Calculated properties

HSE06 gives a pair made of a lanthanum dopant on a hafnium site and a tantalum dopant on a hafnium site in o-HfO₂ (Pca2₁, No. 29) (charge +1, spin 1/2, about C1 symmetry, nucleus: Hf with 7 O at 2.03 to 2.28 Å, 4.0 Å from the atom with the most spin) (remark: a lower, rearranged state exists; the electron may be partly the host's own) a Voronoi spin population of the atom of 0.007 electrons, a p-orbital spin population in the atom's PAW sphere of 0.002 electrons and an integrated d spin density inside the atomic PAW sphere of 0.003 electrons. PBEsol predicts that the band of the antisymmetric C-H stretch of CH3 bonded to C (2 modes per cell) at the reacting site after the step (O)2Hf(NEtMe)2* + H2O → (O)2Hf(NEtMe)(OH)* + HNEtMe (earlier: Hf(NEtMe)4 binds at O-H and loses NEtMe as HNEtMe, then the grafted group loses NEtMe as HNEtMe to another O-H) on amorphous SiO2 with 4.1 OH per nm² (1.5 nm² cell) (remark: not checked against measurements; one small patch, and a learned potential made the glass; the product may have lower forms) has an IR intensity per cell from the dynamic dipole normal to the surface of 4.9 km/mol. RPBE on r²SCAN geometries gives vacancy-mediated migration of beryllium in NiAl (Pm3̄m, No. 221) (on the Al sublattice, in a pair with one Al vacancy) (remark: not checked against measurements; in the lowest pair an atom of Ni has filled the Al vacancy and left its own site empty) a solute–vacancy binding enthalpy at 0 K (positive when the pair is bound) of 0.01 eV. HISS predicts that a Si vacancy with added H near the interface of pseudomorphic Si0.75Ge0.25 on Si(001) (3.4 Å into the Si from interface 1) (remark: one site in one model; not checked against measurements) has an energy required to remove the H atom to a free neutral atom at fixed defect charge +1 of 3.17 eV, an energy required to remove the H atom to a free neutral atom at fixed defect charge -1 of 3.13 eV, an energy required to remove the H atom to a free neutral atom at fixed defect charge -2 of 2.93 eV, a H binding energy Eb (free-atom reference, EF at the Si₀.₇₅Ge₀.₂₅ VBM, positive = bound) of 3.18 eV and a BE w.r.t. free H atom (positive = bound, EF at Si₀.₇₅Ge₀.₂₅ CB edge) of 2.93 eV. HISS predicts that interstitial hydrogen near the interface of SiO₂ with Si₀.₅Ge₀.₅(001) pseudomorphically strained to Si (d = 0.4 Å from interface 2 into a-SiO₂, bonding: 1 Si (q = +1), 1 Si (q = -1)) (remark: one site in one model; shallow levels aren't counted; includes a wider rearrangement of the stack; its rebonding leaves an atom further out short of a bond; its depth differs with its charge) has a stable charge state at the VBM of Si₀.₅Ge₀.₅ of 1 e and an equilibrium charge state with EF at the conduction band edge of Si₀.₅Ge₀.₅ of -1 e. HSE06 ΔSCF on r²SCAN+rVV10 geometries gives a C atom (bonded to O and Co; C-O 1.17 Å, C-Co 1.74 Å; one of 2 alike) of intact adsorbed dicobalt hexacarbonyl tert-butylacetylene on pristine (0001) facet of α-phase Al₂O₃ (adsorbed at an areal density of 0.73/nm²) (remark: its lab check passed, but had no case like this; a bond of the surface opens; less sure, as electrons probably drifted into a level that the hole pulls down) an EB(C 1s) (adsorbate-free surface E_vac = 0, calibrated to one experimental line) of 293.58 eV. rev-vdW-DF2 gives Ru(acac)3 adsorbed on Zn-precovered Ru(0001) (15.7 Zn/nm²) (1.59 nm² cell, acac: acetylacetonate) (remark: this method missed its lab check on clean surfaces) an adsorption energy, with more negative values meaning stronger binding of -0.56 eV. HSE06 predicts that Al on C's site next to Al on C's site in C (Fd-3m) (charge +1, spin 1/2, about Cs symmetry, nucleus: Al with 6 C at 1.86 to 2.30 Å and 1 Al at 2.19 Å, part of the defect, 1.94 Å from the atom with the most spin) (remark: the isotropic part lacks core polarization) has a ²⁷Al principal hyperfine constant Aii (smallest in magnitude) of -42.6 MHz, an intermediate-magnitude principal component of A(²⁷Al) of -86.1 MHz and a ²⁷Al principal hyperfine constant Aii (largest in magnitude) of -90.0 MHz. r2SCAN predicts that an O atom (bonded to 2 Ga and 1 Zn; 3.03 Å from the defect) at interstitial H (charge -1; as H on metal; nearest metals Zn at 1.7 Å, Zn at 2.0 Å, In at 2.4 Å, In at 2.8 Å and Ga at 3.6 Å) in a-InGaZnO (In:Ga:Zn = 2:3:1) (remark: not checked against measurements; a learned potential made the glass; usually not the lowest form at this charge; includes a lasting rearrangement of the glass; without the cell's charged background, about 0.2 eV higher per unit of positive charge; with the core hole its sign may differ) has an initial-state O 1s core-level binding energy shift relative to the O average in the defect-free film of -0.02 eV and an O 1s binding energy shift in the initial-state approximation, relative to the same atom without the defect of -0.03 eV. HISS predicts that an O vacancy with added NH near the interface of SiO2 on the polar faces of 4H-SiC (model 3) (a-SiO₂, 0.8 Å from interface 1 with the Si-terminated (0001) face of 4H-SiC) (remark: one site in one model; the passivant doesn't stay bonded at the defect; includes a wider rearrangement of the stack; its rebonding leaves an atom further out short of a bond; not checked against measurements) has a NH binding energy (positive = bound) vs. the free radical, charge state +2 before and after of 5.23 eV. LC-ωPBE-D3(BJ)/SMD//B3LYP-D4 gives the aqueous oxidation of the Si-Ge bond of Si(GeH3)3-GeH3 (a cluster model of SiGe) by H2O2 with F⁻ (3 further explicit waters, etchant at 1 mol/L, its parts already together, multistep oxidation) (remark: this method missed its lab check; the change with temperature is unreliable; ωB97M-V's barriers for Ge and SiGe are far above those from measured etch rates) a log₁₀(k_TST/s⁻¹) per bond (80 °C, [preassociated etchant] = 1 M) of -10.4. B3LYP-D4/C-PCM gives the cleavage of the Si-N bond in Si(OH)F₂-NHSiH₃ (Si3N4 cluster model) by aqueous HF in the presence of HCl (associative reaction path, 1 M etchant as a preformed complex, 3 added explicit waters) (remark: this method missed its lab check; ωB97M-V's Si-N barriers are far below those from measured etch rates) a Gibbs free energy increase at 25 °C between the two points that define the ωB97M-V barrier of 46.1 kJ mol⁻¹. TASK predicts that an O vacancy near the interface of SiO2 on Si3N4 (model 2) (distance to interface 1 = 1.3 Å, in a-SiO₂, Si coordination number 2) (remark: one site in one model; includes a wider rearrangement of the stack; the same calculation in HSE06 missed its lab check) has a Hubbard U of the defect level, U_eff, with q = -1 as the middle charge state of 0.87 eV. HSE06 predicts that a threefold-coordinated As bonded to two N and one O, in place of a Si dangling bond, near the Si₄O₅N₂/Si(001) interface (1.9 Å into the a-Si₄O₅N₂ from interface 1) (remark: one site in one model; this method missed its lab check) has an isotropic HFCC (75As) of the atom with the largest spin population, charge state -1 of 287.4 MHz. ωB97X-D3(BJ) gives the gas-phase reaction Hf(MeCp)2(CH3)2 + SiH(NH2)3 → HfH(MeCp)(CH3)2 + Si(NH2)3(cyclo[C(CH3)CHCHCHCH]) (second reactant: a molecular model of a hydride on nitride; surface modeled: silicon nitride) a reacting Si-H bond distance in reactant 2 of 1.49 Å, a MBO of the reacting Si–H bond in reactant 2 of 0.95 and a Hirshfeld atomic charge q(Si) in the second reactant of 0.42 e. r²SCAN on r²SCAN+rVV10 geometries predicts that a Cl atom (bonded to Ge of the surface; accepting an H bond from O) of reacted ZrCl4 (split into Cl3HOZr (with OH from the slab, on O) and Cl (on Ge)) on OH/H-terminated Ge(100)-(2×1) (one of each per dimer, all OH on the same side of the dimer row) (adsorbed at an areal density of 0.78/nm²) (remark: other products may be lower) has a ground-state QTAIM charge of Cl of -0.55 e, a q_Bader(Cl) with the core hole (hole charge included) of 0.07 e and a Bader electron gain ΔN of the adsorbate in response to core ionization (overestimates the transferred charge) of 0.30. r²SCAN+rVV10 gives B1-phase Al₀.₇₅Sc₀.₂₅N with Mg occupying 2.08% and Hf occupying 2.08% of cation sites (no applied stress, one SQS realization with cell contents Al₃₄Sc₁₂HfMgN₄₈) (remark: the same calculation in HSE06 missed its lab check) a theoretical E_gap (counting any defect levels) of 2.0 eV. r2SCAN gives a Zn atom (bonded to 4 O at 1.91 to 2.24 Å) in a-InGaZnO (In:Ga:Zn = 2:1:3) (defect-free, melt-quenched sample 7) (remark: such values missed their lab check; a learned potential made the glass) a ⁶⁷Zn NQCC (C_Q) of 32.8 MHz and a quadrupole asymmetry parameter η of 0.44. LDA gives polar orthorhombic (Pca21) HfO2 with La on 6.25% of the cation sites and compensating vacancies on 1.56% of the O sites (clamped to the polar phase's (001) plane at -2% biaxial strain, in its own lowest orientation, one quasi-random Hf30La2O63 cell) (remark: not checked against measurements) a ΔE relative to the polar Pca2_1 film of -23.7 meV per formula unit. RPBE on r²SCAN geometries predicts that one impact of a neutral 50 eV Ar atom on β-Si₃N₄(0001) (clean, reconstructed surface) (at normal incidence, lateral offsets 0.67 Å from N (0.5 Å down from the top) and 1.64 Å from Si (0.9 Å down from the top), surface at 0 K) (remark: not checked against measurements; one trajectory, not a mean) has a reaction energy for initial slab + free projectile → relaxed slab + outgoing species at rest of 4.27 eV. r2SCAN gives an O atom (bonded to 2 Ga and 1 Zn; 3.51 Å from the defect) at interstitial H (charge +1; as a hydroxyl; nearest metals Ga at 2.4 Å, Ga at 2.6 Å, Zn at 2.6 Å, Ga at 2.6 Å and Zn at 3.2 Å) in amorphous Ga-Zn oxide (Ga:Zn = 2:1) (remark: not checked against measurements; a learned potential made the glass; without the cell's charged background, about 0.2 eV higher per unit of positive charge; with the core hole its sign may differ) an initial-state O 1s core-level binding energy shift relative to the O average in the defect-free film of -0.29 eV and an O 1s binding energy shift in the initial-state approximation, relative to the same atom without the defect of 0.09 eV. DD-RSH-CAM + a hydrogenic model with r²SCAN's band mass gives lithium at an interstitial site in ordered AlSb₀.₇₅As₀.₂₅ (P4̄3m, No. 215) (ordered alloy) (remark: a lower state may be missing; spin-orbit coupling matters here, and is left out; this method missed its lab check) an E(0/+) - E_VBM of 1.45 eV and an E_CBM - E(0/+) of 0.02 eV. HSE06 gives interstitial oxygen near the interface of SiO₂ with Si₀.₇₅Ge₀.₂₅(110) pseudomorphically strained to Si (d = 1.8 Å from interface 1 into Si₀.₇₅Ge₀.₂₅, q = 0: 2 Si neighbours, q = -2: 2 Si neighbours) (remark: one site in one model) a total spin magnetization in charge state -2 of 0.00 μB, a shortest bond distance from the O atom, to a neighbouring Si, charge state -2 of 1.641 Å and an IAO charge of the O atom, charge state -2 of -0.94 e. a mean-field microkinetic model on optB88-vdW//rev-vdW-DF2 (worse than guessing on published processes) gives thermal ALD of Pt on Pt(111) from Pt(CH3)3Cp, then O2, then NH3 (doses: 10 Pa for 2 s then 100 Pa for 10 s then 100 Pa for 10 s, with 5 s purges) (remark: this model missed its lab check; the precursor already loosens a ligand as it lands; the model has no sink for the precursor's carbon, so any that stays limits growth; no sign that the precursor is stable) a maximum ALD window temperature in a 50–400 °C scan of 400 °C.